Fe_5 on one layer of hexagonal BN (h-BN), lowest form found, unreacted with the surface | GGA-PBEsol (remark: the same calculation in r2SCAN+rVV10 missed its lab check) | E$_{b}$/n relative to isolated adatoms (positive = attractive): 2.45 eV | ΔE for detaching one adatom to infinite separation on the surface: 3.72 eV | energy per atom above the bulk-metal reference: 2.64 eV | energy released per atom on forming the adsorbed cluster from free gas-phase atoms (positive if exothermic): 3.01 eV | binding energy relative to separate adsorbed clusters of 3 and 2 atoms (positive if bound): 3.75 eV